LDA (rigid bands) predicts that CN|Si2|F with 15×10¹² electrons per cm² has a bandgap Stark shift of -17 meV, a gate bias of -2.38 V and a capacitance-equivalent thickness (CET) of 1.73 nm.